First-principles data

Crystal & Symmetry & Functional & Result \\
\hline
Cd₂Cl₈Pd & C2/m & r2SCAN+rVV10 & density-of-states mass of conduction electrons 10 mₑ; effective density of states for electrons at room temperature 8.4e+20 per cm³; E_CB2 − E_CB1 0.07 eV; hole effective mass 5.1 mₑ; valence band DOS mass 10 mₑ; effective density of states at the valence band edge at room temperature 8.2e+20 per cm³ \\
Br₄Cs₂I₂U & I4/mmm & r2SCAN+U & density-of-states mass of conduction electrons 18 mₑ; effective density of states for electrons at room temperature 1.9e+21 per cm³; energy offset of the next same-spin conduction band 0.30 eV; spin splitting between the conduction band edges 1.00 eV; hole effective mass 11 mₑ; valence band DOS mass 8.7 mₑ \\
Cs₃F₆Y & P2₁/c & DFT-r2SCAN & density-of-states mass of conduction electrons 0.49 mₑ; effective density of states for electrons at room temperature 8.6e+18 per cm³; E_CB2 − E_CB1 1.20 eV; hole effective mass 20 mₑ; valence band DOS mass 22 mₑ; effective density of states at the valence band edge at room temperature 2.6e+21 per cm³ \\
CdMgRb₄Sn₂ & C2/m & DFT-r2SCAN & density-of-states mass of conduction electrons 0.71 mₑ; effective density of states for electrons at room temperature 1.5e+19 per cm³; E_CB2 − E_CB1 0.24 eV; hole effective mass 1.3 mₑ; valence band DOS mass 1.5 mₑ; effective density of states at the valence band edge at room temperature 4.8e+19 per cm³ \\
BeCsP & C2/m & r2SCAN+rVV10 & density-of-states mass of conduction electrons 2.8 mₑ; effective density of states for electrons at room temperature 1.2e+20 per cm³; E_CB2 − E_CB1 0.24 eV; hole effective mass 0.55 mₑ; valence band DOS mass 3.6 mₑ; effective density of states at the valence band edge at room temperature 1.7e+20 per cm³ \\
BBa₃O₇P & P6₃mc & DFT-r2SCAN & density-of-states mass of conduction electrons 0.69 mₑ; effective density of states for electrons at room temperature 1.4e+19 per cm³; E_CB2 − E_CB1 0.19 eV; hole effective mass 2.3 mₑ; valence band DOS mass 4.1 mₑ; effective density of states at the valence band edge at room temperature 2.1e+20 per cm³ \\
K₂Li₂Se₄Th & C2/m & r2SCAN+rVV10 & density-of-states mass of conduction electrons 2.0 mₑ; effective density of states for electrons at room temperature 7.2e+19 per cm³; E_CB2 − E_CB1 0.81 eV; hole effective mass 1.8 mₑ; valence band DOS mass 5.8 mₑ; effective density of states at the valence band edge at room temperature 3.5e+20 per cm³ \\
Ag₂Cr₂PdS₆ & C2/m & DFT-r2SCAN & density-of-states mass of conduction electrons 3.0 mₑ; effective density of states for electrons at room temperature 1.3e+20 per cm³; energy offset of the next same-spin conduction band 0.00 eV; hole effective mass 2.1 mₑ; valence band DOS mass 2.7 mₑ; effective density of states at the valence band edge at room temperature 1.1e+20 per cm³ \\
TlTa(PO4)2 & C2/m & DFT-r2SCAN & density-of-states mass of conduction electrons 2.2 mₑ; effective density of states for electrons at room temperature 8.5e+19 per cm³; E_CB2 − E_CB1 0.14 eV; hole effective mass 4.7 mₑ; valence band DOS mass 8.4 mₑ; effective density of states at the valence band edge at room temperature 6.1e+20 per cm³ \\
As₂Ba₂OSr₂ & I4/mmm & r2SCAN+rVV10 & density-of-states mass of conduction electrons 0.32 mₑ; effective density of states for electrons at room temperature 4.6e+18 per cm³; E_CB2 − E_CB1 1.29 eV; hole effective mass 0.38 mₑ; valence band DOS mass 0.86 mₑ; effective density of states at the valence band edge at room temperature 2e+19 per cm³ \\
RbIn5Br6 & C2/m & r2SCAN+rVV10 & density-of-states mass of conduction electrons 0.50 mₑ; effective density of states for electrons at room temperature 8.9e+18 per cm³; E_CB2 − E_CB1 0.61 eV; hole effective mass 0.52 mₑ; valence band DOS mass 0.58 mₑ; effective density of states at the valence band edge at room temperature 1.1e+19 per cm³ \\
AuBr₃ClFe & P1 & r2SCAN+U+rVV10 & density-of-states mass of conduction electrons 16 mₑ; effective density of states for electrons at room temperature 1.6e+21 per cm³; energy offset of the next same-spin conduction band 0.05 eV; hole effective mass 1.0 mₑ; valence band DOS mass 2.4 mₑ; effective density of states at the valence band edge at room temperature 9.4e+19 per cm³ \\